Calculated properties

Task: estimate the MACE-MPA-0 (machine-learned potential) result for B₄N₂PAs (space group Cm).
Answer: formation energy per atom -0.09 eV per atom